Calculations on monoclinic ZnInSiN3 in Cc, No. 9 with HSE06 yield a mean distance from the Si site to its 4 nearest neighbours of 1.753 Å. Calculations on monoclinic Cu4Si2SeSTe4 in Cm, No. 8 with r²SCAN yield a mean distance from the Si site to its 4 nearest neighbours of 2.460 Å. Calculations on Cu2SiSeS2 in Cc with PBEsol yield a mean distance from the Si site to its 4 nearest neighbours of 2.217 Å. Calculations on MgBePbSiAs4 in C2 with HSE06 yield a mean distance from the Si site to its 4 nearest neighbours of 2.393 Å.